DFT results

ωB97M-V//ωB97X-D3(BJ) run on gas-phase reaction MoO₂F₂ + H₂O₂ → MoO₂(OOH)F + HF finished: Eckart tunnelling factor κ at 100 °C for the highest TS = 1.2, Eckart tunnelling factor κ at 200 °C for the highest TS = 1.2, Eckart tunnelling factor κ at 300 °C for the highest TS = 1.1, Eckart tunnelling factor κ at 400 °C for the highest TS = 1.1
DD-PBE0 run on interstitial fluorine in amorphous gallium zinc oxide (Ga:Zn = 1:1), site where it relaxes to a fluoride ion in the -1 charge state, d(F–Zn) = 2.01, 2.03, 2.43 Å, EF = EC, μ_F = ½E(F₂) (remark: a learned potential made the glass; not checked against measurements; one site in one model; includes a lasting rearrangement of the glass) finished: energy of formation for charge state -1 = -4.85 eV
r2SCAN with a full core hole run on amorphous In-Ga oxide (In:Ga = 3:1), O atom (neighbours In at 2.06 Å (which has 6 O), In at 2.11 Å (6 O), In at 2.20 Å (6 O), In at 2.27 Å (5 O)), defect-free, quenched sample 5, 1 eV broadening, energy scale calibrated to ZnO's measured peak (remark: not checked against measurements; a learned potential made the glass) finished: O K-edge absorption intensity at the top of peak 1 of 2 (as a cross section) = 1.11 Mb, O K-edge absorption cross section at the 2nd of 2 peaks = 0.83 Mb
r2SCAN run on Al [Fm-3m], P trapped at a vacancy, vacancies in equilibrium, under 1 bar of P2, if no compound forms (remark: not checked against measurements; beyond the dilute limit, so only a formal value) finished: log10 of the phosphorus solubility (atoms per host atom) at 100 °C = 0.4, log10 of the phosphorus solubility (atoms per host atom) at 400 °C = -1.0, log10 of the phosphorus solubility (atoms per host atom) at 800 °C = -1.6
r2SCAN ΔSCF on r2SCAN+rVV10 geometries run on hydroxylated monoclinic ZrO₂(-111) surface (4.5 bridging OH/nm²), C atom (in C12H10Co2O6; bonded to O and Co; one of 5 alike) of reacted dicobalt hexacarbonyl tert-butylacetylene (rearranged), surface coverage 0.75 nm⁻² (remark: its lab check passed, but had no case like this; other products may be lower; less sure, as electrons probably drifted into a level that the hole pulls down) finished: EB(C 1s) (adsorbate-free surface E_vac = 0, calibrated to one experimental line) = 292.32 eV
r2SCAN run on hexagonal SiC (4H, P6₃mc) with 3.0×10²¹ Cd atoms/cm³ occupying 6.25% of the C positions, periodic neutral doping, h-site next to 4 Si atoms, host r2SCAN lattice, site symmetry 3m (remark: not checked against measurements; the structure may be peculiar to so small a cell; another form is close in energy, and other methods may prefer it) finished: mean nearest-neighbour distance of cadmium = 2.331 Å, distance from Cd to its closest neighboring atom = 2.275 Å, max. Cd NN distance = 2.349 Å, Cd off-centering distance = 0.04 Å, mean nearest-neighbour distance at the substitution site in the pristine host = 1.886 Å, average relative change in lattice parameter for an unconstrained cell = 1.962 %
HSE06 run on beta-Ga₂O₃ [C2/m], S-for-O substitution neighboring a Fe-for-Ga substitution (S_O–Fe_Ga), lowest-energy configuration for each charge state (remark: the supercell may bias an open shell's anisotropy; not checked against measurements) finished: slope of the defect formation energy versus biaxial strain in the (001) plane (tensile positive) for charge state 0 = -130 meV/%, formation energy change per unit tensile strain under [100] uniaxial stress, defect charge 0 = -10 meV/%
r2SCAN molecular dynamics run on p(2×2) asymmetric-dimer model of clean Si(100), one impact of a neutral 50 eV Ar atom, normal incidence, impact parameter 1.31 Å to Si (0.7 Å below the top) and 0.90 Å to another Si (1.4 Å below the top), slab at 0 K, depths below the host's highest atom, negative above it (remark: one trajectory, not a mean) finished: net potential-energy increase ΔEp after 349.7 fs = 25.69 eV